First-principles data

chromium tribromide (CrBr$_{3}$), two-dimensional (2D) nanosheet
functional: PBE
highest spin magnetic moment among all atomic sites: 2.824 Bohr magnetons